First-principles data

| compound | symmetry | method | θ_D^el [K] |
|---|---|---|---|
| trigonal YAgTe2 | No. 164 | hybrid DFT (HSE06) | 181.1 |
| cubic HfZr3Zn4 | No. 229 | DFT (PBEsol) | 316.0 |